Computed values

C2CaCdO6 (space group #148), substitutional Ag impurity at the Ca site (Ag_Ca), 1 in 4 / r2SCAN+rVV10 / substitution energy: 7.98 eV
Al2Co2HfIr2Mn (space group #115), substitutional Ga impurity at the Al site (Ga_Al) (8-fold site), 1 in 8 / DFT-PBEsol / substitution energy: 0.65 eV
Ti5Ge3 (space group P63/mcm), Ta substituting for Ge, 1 in 12 / DFT-HSE06 / substitution energy: 3.47 eV
B2CuRh5Sc2 (space group #127), substitutional Li impurity at the Cu site (Li_Cu), 1 in 4 / DFT-r2SCAN / substitution energy: -0.26 eV
Mg4Ag2Cu (space group R-3m), Ca substituting for Mg (11-fold site), 1 in 16 / DFT-PBEsol / substitution energy: 0.09 eV
AlCTi3 (space group #221), substitutional Zn impurity at the Al site (Zn_Al), 1 in 8 / PET-OMAD-S (machine-learned potential) / substitution energy: 0.48 eV
Cu5OSe2 (space group #11), substitutional S impurity at the Se site (S_Se), 1 in 8 / SG4 (remark: doubtful: it includes the strain energy of another functional's geometry) / substitution energy: -0.14 eV
Co8Ge5Si3 (space group #146), substitutional Pd impurity at the Co site (Pd_Co) (site 4 of 4), 1 in 16 / DFT-HSE06 / substitution energy: -0.38 eV
GeSb2SeTe3 (space group Pm), I substituting for Se (3-fold site), 1 in 4 / DFT (LDA) (remark: doubtful: it includes the strain energy of another functional's geometry) / substitution energy: -0.19 eV
BaAg2SiSe2Te2 (space group Fmm2), Br substituting for Se, 1 in 8 / r2SCAN+D4 (remark: doubtful) / substitution energy: 0.61 eV
Sb2Se2Te (space group #166), substitutional As impurity at the Se site (As_Se), 1 in 14 / PBEsol+D3(BJ) (remark: doubtful: it includes the strain energy of another functional's geometry) / substitution energy: 0.75 eV
NaH3N2C2O3 (space group #11), substitutional As impurity at the O site (As_O) (site 1 of 3), 1 in 12 / DFT (LDA) (remark: doubtful: it includes the strain energy of another functional's geometry) / substitution energy: 4.75 eV